Calculated properties

Compound  Symmetry  Case  Method  Remark  Nb 3d core-level binding energy shift relative to substitutional Nb on the Sn site in charge state +1 [eV]  Initial-state Nb 3d binding-energy shift with respect to the Nb_Sn defect with charge +1 [eV]  Final-state component of the Nb 3d CLS (vs. Nb_Sn with q = +1) [eV]
rutile tin dioxide  P4_2/mnm  defect pair of a Nb atom occupying a Sn lattice site and a Zn atom occupying a Sn lattice site, charge -1, atom: Nb with 6 O at 1.87 to 2.11 Å, part of the defect  r2SCAN ΔSCF  such values missed their lab check, which had only other elements  -1.20  -1.31  0.11